DFT results

LaCuAuSn2 in I-4m2 (on the lattice of LaCuAuGe2) was studied in PBEsol+D3(BJ), where its density of states within about 0.2 eV of the Fermi level equals 0.251 states/eV per atom.
Within mBEEF, HfZr2TiN2 (hafnium zirconium titanium nitride) in Amm2 is found to have a density of states within about 0.2 eV of the Fermi level of 0.472 states/eV per atom.